{"compound": "ordered Mg₀.₅Cd₀.₅MoO₄", "space_group": "#3", "method": "DFT-r2SCAN", "mean distance from the Cd site to its 6 nearest neighbours [Å]": 2.265}
{"compound": "Pb₅CdSe₆", "space_group": "#12", "method": "DFT-HSE06", "mean distance from the Cd site to its 6 nearest neighbours [Å]": 2.912}
{"compound": "SnCd₅Se₃TeS₂", "space_group": "#8", "method": "DFT-PBEsol", "mean distance from the Cd site to its 6 nearest neighbours [Å]": 2.825}
{"compound": "SrCd₂YTe₄", "space_group": "#10", "method": "DFT-r2SCAN", "mean distance from the Cd site to its 6 nearest neighbours [Å]": 3.157}
{"compound": "H₄CdO₂F₂", "space_group": "#12", "method": "r²SCAN+rVV10", "mean distance from the Cd site to its 6 nearest neighbours [Å]": 2.253}
{"compound": "SrCd₄O₅", "space_group": "#12", "method": "DFT-PBEsol", "mean distance from the Cd site to its 6 nearest neighbours [Å]": 2.375}
{"compound": "SnHg2Cd3Se6", "space_group": "C2", "method": "DFT-r2SCAN", "mean distance from the Cd site to its 6 nearest neighbours [Å]": 2.854}
{"compound": "Ba₃Sr₂CdO₆", "space_group": "#5", "method": "DFT-HSE06", "mean distance from the Cd site to its 6 nearest neighbours [Å]": 2.628}
{"compound": "Cd2Ru3O8", "space_group": "C2/m", "method": "DFT-PBEsol", "mean distance from the Cd site to its 6 nearest neighbours [Å]": 2.303}
{"compound": "ordered Mg₀.₅Cd₀.₅Se", "space_group": "#12", "method": "DFT-r2SCAN", "mean distance from the Cd site to its 6 nearest neighbours [Å]": 2.824}
{"compound": "Sn3Cd4SeTe6", "space_group": "C2/m", "method": "DFT-r2SCAN", "mean distance from the Cd site to its 6 nearest neighbours [Å]": 3.062}
{"compound": "ordered SnCdSe₀.₅Te₁.₅", "space_group": "#12", "method": "DFT-PBEsol", "mean distance from the Cd site to its 6 nearest neighbours [Å]": 3.006}
{"compound": "Cd₆SnS₃Se₄", "space_group": "#8", "method": "DFT-PBEsol", "mean distance from the Cd site to its 6 nearest neighbours [Å]": 2.783}
{"compound": "Mg₂Al₂CdS₆", "space_group": "#12", "method": "DFT-r2SCAN", "mean distance from the Cd site to its 6 nearest neighbours [Å]": 2.670}
{"compound": "CdPb₄Te₂Se₃", "space_group": "#8", "method": "DFT-HSE06", "mean distance from the Cd site to its 6 nearest neighbours [Å]": 3.115}
{"compound": "CdPb₂SnTe₃S", "space_group": "#6", "method": "DFT-r2SCAN", "mean distance from the Cd site to its 6 nearest neighbours [Å]": 3.094}